First-principles data

Calculations on TiVSi2 (space group Pmm2) with MACE-MPA-0 (machine-learned potential) yield a minimum optical phonon frequency ω_min at the Γ point (imaginary modes negative) of 82.21 cm-1.
With PBEsol, we obtain for TaCrP8 (space group C2) a cell volume per atom of 15.8 Å³/atom.
Calculations on Li2TaNbO6 (space group C2) with rSCAN yield a computed band gap of 4.16 eV.
Calculations on MnPd2 (space group Pnma) (+0.5% strain applied along the [001] axis) with CHGNet 0.3.0 (machine-learned potential) (remark: doubtful: it relaxed to a cell whose proportions differ from the given one's by over 8%) yield a cell volume per atom of 15.2 Å³/atom.
Calculations on Li7Ge2 (space group Cmmm) with PET-OMAD-S (machine-learned potential) yield a compression modulus of 31 GPa.
Calculations on RbLiTaNbO6 (space group R3) (keeping the KLiTaNbO6 lattice) with MACE-MPA-0 (machine-learned potential) (remark: doubtful) yield a compression modulus of 133 GPa.
Calculations on ThCoPb (space group P-62m) with AM05 (remark: doubtful: it includes the strain energy of another functional's geometry) yield a formation energy from the elements of -0.30 eV per atom.
With PBE, we obtain for Fe8Pt4Sn4Si (space group I4/m) a net magnetic moment μ of 1.11 μB/atom.